bridged organosilica glass (SiCOH) with 25% CH₂ and 75% O bridges (simulated as Si₃₂C₁₆O₄₈H₃₂), reaction Si-C + HCl → Si-Cl + H-C of one molecule with one Si-C bond, at one 1.87 Å bond picked for a low transition state, with the attacked Si bonded to 2 O and 2 C, and the leaving C to 2 H and 2 Si at angles of 108°, 108° and 120° to the bond, at the transition state; r²SCAN+rVV10 (remark: the glass is a bond-switching model); imaginary wavenumber ν̃‡ with the spectator glass atoms fixed: 42 cm-1; separation between the Si under attack and the departing C: 2.55 Å; distance from the molecule-derived Cl to the attacked Si site: 3.08 Å; Cl–H distance (Cl from the molecule, H the transferred atom): 2.22 Å; leaving C–transferred H separation: 1.14 Å
gaseous InF3(NCMe), name: (acetonitrile)trifluoroindium; ωB97M-V without VV10//ωB97X-D3(BJ); dipole moment: 9.75 D
gas-phase DEA channel SiH₃(CH=CH2) + e⁻ → C₂H₃⁻ + SiH₃; CCSD(T)//ωB97X-D3(BJ) (remark: not checked against measurements); thermodynamic threshold (T = 0 K): 3.40 eV
iron-doped tetragonal ZrO₂ (space group P42/nmc) with Fe on 12.5% of its cation sites and compensating vacancies on 3.12% of its O sites, stress-free, one quasi-random Zr28Fe4O62 cell; HSE06 on r²SCAN+rVV10 geometries (remark: not checked against measurements; the tetragonal cell is distorted, and is tetragonal only on average); highest occupied level relative to that of the polar Pca2_1 phase, aligned at the anions: 0.00 eV; ΔE_CBM vs polar Pca21 phase (anion alignment): 0.06 eV
alpha-Al2O3 [R-3c], F on O's site, in its lowest form at each charge; DFT-HSE06 (remark: not checked against measurements); change in defect formation energy at -1.5% volumetric strain under hydrostatic deformation, charge state -1, Fermi level at the VBM: 180 meV; change in defect formation energy at +1.5% volumetric strain under hydrostatic deformation, charge state -1, Fermi level at the VBM: -185 meV; E_form(ε_biax = -2%) − E_form(ε_biax = 0), (001) plane, q = -1, EF = EV: 380 meV; E_form(ε_biax = +2%) − E_form(ε_biax = 0), (001) plane, q = -1, EF = EV: -678 meV; ΔE_form (-1% strain, uniaxial stress ∥ [100], q = -1, EF at VBM, most stable orientation): 24 meV; ΔE_form (+1% strain, uniaxial stress ∥ [100], q = -1, EF at VBM, most stable orientation): -181 meV
clean Mo(110), C atom (bonded to 3 H and Si; one of 3 alike) of intact adsorbed SiMe3(NEt2), coverage 0.89 per nm²; RPBE ΔSCF on r²SCAN+rVV10 geometries (remark: its lab check passed, but had no case like this); C 1s XPS peak position on a Fermi-referenced binding-energy scale calibrated with one measured line: 284.27 eV
(101)[010] STGB in β-Sn; RPBE (remark: the same calculation in r2SCAN missed its lab check; sensitive to the k-points); EGB: 0.078 J/m²
AlHMe2 adsorbed on amorphous HfO2 with 6.7 OH per nm², coverage 0.84 per nm², intact; RPBE-D3//r²SCAN+rVV10 (remark: not checked against measurements; one small patch, and a learned potential made the glass; counts from the monomer, though the vapour can be largely dimers); Ead (negative values indicate attraction to the surface): -1.82 eV
a shorted capacitor of polar (Pca21) ZrO2 (001) between O-ended IrO2(100) electrodes, 8 cation planes thick, rutile IrO2 strained to fit the film, single domain, polarization counted from cubic fluorite, polarity named as it started, planes counted from the interface that the polarization points away from; r²SCAN+rVV10 (remark: not checked against measurements; the film didn't stay uniform, so its phase and any polarization are only the starting ones; an electrode reconstructed; an interface reacted); out-of-plane polar offset Δz(cation–anion) at cation plane 2: 0.00 Å; out-of-plane polar offset Δz(cation–anion) at cation plane 3: 0.02 Å; out-of-plane polar offset Δz(cation–anion) at cation plane 4: 0.02 Å; out-of-plane polar offset Δz(cation–anion) at cation plane 5: 0.02 Å; out-of-plane polar offset Δz(cation–anion) at cation plane 6: 0.02 Å; out-of-plane polar offset Δz(cation–anion) at cation plane 7: 0.06 Å
monoclinic (P21/c) HfO2 with Y on 6.25% of the cation sites and compensating vacancies on 1.56% of the O sites, with the dopants filling adjacent cation planes in turn, normal to the polar phase's c axis, stress-free, Hf30Y2O63 cell; DFT-r2SCAN (remark: not checked against measurements); mean optical dielectric constant: 4.48
bare (100) face of TiN, C atom (bonded to 3 F and C; one of 2 alike) of intact adsorbed hexafluoroacetylacetone (enol), coverage 0.86 per nm²; r²SCAN+rVV10 (remark: at best metastable, as a reacted form is lower); smallest bond length d(C–F): 1.35 Å; length of the longest carbon–fluorine bond: 1.37 Å; interatomic distance between bonded C atoms: 1.50 Å; height above the topmost non-hydrogen atom of the adsorbate-free surface: 3.1 Å
gaseous Rh(C2Me2), name: (2-butyne)rhodium; ωB97M-V//ωB97X-D3(BJ) (remark: not checked against measurements); adiabatic electron affinity: 0.32 eV